We ran LDA on r2SCAN+rVV10 geometries on a freestanding (100)-oriented monoclinic Hf0.5Zr0.5O2 (P21/c) thin film with a thickness of 3 cation layers (Hf planes alternating with Zr planes, no capping or adsorbates) (remark: not checked against measurements; it may have no barrier to the lower form; only metastable) and found that its surface energy (mean of both faces) is 2.31 J m-2, its excess energy over the monoclinic bulk crystal (space group P21/c) is 1319.7 meV per cation and its absolute vacuum-level difference between the two surfaces is 1.06 eV. When a freestanding (010)-oriented monoclinic HfO2 (P21/c) thin film with a thickness of 6 cation layers (clean slab with optimized in-plane lattice vectors, areas as cleaved) is calculated with one-shot HSE06 on r2SCAN+rVV10 orbitals and geometries (remark: not checked against measurements), the surface energy (mean of both faces) is 1.38 J m-2 and the excess energy over the monoclinic bulk crystal (space group P21/c) is 379.4 meV per cation.